DFT results

At the r2SCAN+U level, Ba₂MnNbO₆ (space group No. 62) shows a ⟨q_Bader⟩(Ba) of 1.59 e, a ⟨q_Bader⟩(Mn) of 1.84 e, a ⟨q_Bader⟩(Nb) of 2.79 e and a ⟨q_Bader⟩(O) of -1.30 e.
According to r2SCAN+rVV10, Cs₃TlSe₃ (space group No. 12) has a theoretical band gap of 1.89 eV.